compound	space group	theory	directionally averaged hole effective mass (harmonic mean) [m_0]
orthorhombic Mg2TeO5	Cmcm	rMS-RPBEl	2.546